We ran r2SCAN+U on Co2FeSbO6 (space group Pna2_1) and found that its atomic volume is 11.2 Å^3/atom.
We ran r2SCAN+rVV10 on AuPCl (space group C2/m) (no spin) and found that its atomic volume is 24.4 Å^3/atom.
We ran r2SCAN on Sr2CaPbO (space group P4/mmm) and found that its atomic volume is 26.0 Å^3/atom.
We ran r2SCAN+U on FeAl2VO6 (space group R3) and found that its atomic volume is 9.3 Å^3/atom.
When Rb6PbMgSc4S12 (space group P-1) is calculated with HSE06, the atomic volume is 24.8 Å^3/atom.
When CaTi2C14S4 (space group P-1) is calculated with r2SCAN, the atomic volume is 13.3 Å^3/atom.
We ran r2SCAN+rVV10 on TiRuTeO7 (space group Pmn21) and found that its atomic volume is 12.6 Å^3/atom.
We ran r2SCAN+rVV10 on CrHfNSe2 (space group P21/m) and found that its atomic volume is 17.3 Å^3/atom.
When CuMnSBr (space group Pmn2_1) is calculated with r2SCAN+U+rVV10, the atomic volume is 22.2 Å^3/atom.
When RhZrTe4 (space group P2/m) is calculated with r2SCAN+rVV10, the atomic volume is 26.9 Å^3/atom.
We ran rev-vdW-DF2 on Sb2Te2S (space group R-3m) and found that its atomic volume is 29.8 Å^3/atom.
We ran r2SCAN on Ba2CrRuO6 (space group P63mc) and found that its atomic volume is 13.2 Å^3/atom.